Calculated properties

Within r²SCAN, the interface between a-AlO$_{1.29}$N$_{0.14}$ and AlGaAs$_{2}$ (remark: a learned potential made the glass; this method failed its lab check) is found to have a dielectric layer mass density of 3.122 g cm⁻³ and a gate dielectric optical permittivity ε$_{opt}$ of 2.936.
amorphous Sc0.8Nb0.2O1.7 on 4H-SiC was studied in r²SCAN (remark: a learned potential made the glass), where its dielectric layer mass density equals 3.888 g cm⁻³ and its gate dielectric optical permittivity ε$_{opt}$ equals 4.252.
the interface between a-Nb$_{2}$O$_{5}$ and ML MoSe$_{2}$ was studied in r²SCAN (remark: a learned potential made the glass; this method failed its lab check), where its dielectric layer mass density equals 3.874 g cm⁻³ and its gate dielectric optical permittivity ε$_{opt}$ equals 4.144.
Within r²SCAN, the interface between a-Nb$_{0.9}$Ga$_{0.1}$O$_{2.4}$ and ML WS$_{2}$ (remark: a learned potential made the glass; this method failed its lab check) is found to have a dielectric layer mass density of 3.877 g cm⁻³ and a gate dielectric optical permittivity ε$_{opt}$ of 4.018.
the interface between a-Al$_{0.8}$In$_{0.2}$O$_{1.5}$ and 4H-SiC was studied in r²SCAN (remark: a learned potential made the glass), where its dielectric layer mass density equals 3.860 g cm⁻³ and its gate dielectric optical permittivity ε$_{opt}$ equals 2.998.
Within r²SCAN, the interface between a-Ti$_{0.7}$Be$_{0.3}$O$_{1.7}$ and Si (remark: a learned potential made the glass; this method failed its lab check) is found to have a dielectric layer mass density of 3.078 g cm⁻³ and a gate dielectric optical permittivity ε$_{opt}$ of 4.056.
Within r²SCAN, the interface between a-Ti$_{0.9}$Sc$_{0.1}$O$_{1.95}$ and ML MoTe$_{2}$ (remark: a learned potential made the glass; this method failed its lab check) is found to have a dielectric layer mass density of 3.324 g cm⁻³ and a gate dielectric optical permittivity ε$_{opt}$ of 4.482.
Within r²SCAN, the interface between a-Al$_{2}$O$_{3}$ and InAlAs$_{2}$ (remark: a learned potential made the glass; this method failed its lab check) is found to have a dielectric layer mass density of 3.015 g cm⁻³ and a gate dielectric optical permittivity ε$_{opt}$ of 2.713.
amorphous Sc0.8Ga0.2O1.5 on InAlAs2 was studied in r²SCAN (remark: a learned potential made the glass; this method failed its lab check), where its dielectric layer mass density equals 3.927 g cm⁻³ and its gate dielectric optical permittivity ε$_{opt}$ equals 4.002.